First-principles data

Calculations on RuPdZnGa in F$\bar{4}$3m with PET-MAD-S 1.6 (machine-learned potential) yield a lowest optical phonon at the zone centre (negative if imaginary) of 177.5 cm⁻¹.

With OFR2, we obtain for neutral Va$_{Ga}$ in GaAlPSb in P2/m (32-atom supercell, referenced to the pure elements) (remark: doubtful: it includes the strain energy of another functional's geometry) a formation energy of 1.07 eV.

With PET-OMat-S (machine-learned potential), we obtain for Mn$_{6}$Fe$_{3}$Co$_{2}$Ge in Cmmm a bulk modulus of 130 GPa.

Calculations on Cd$_{In}$ in Mg$_{4}$Ag$_{3}$In in P4/mmm (1 in every 4 substituted) with r2SCAN+SOC (remark: doubtful) yield a density of states within about 0.4 eV of the Fermi level of 0.243 states/eV per atom.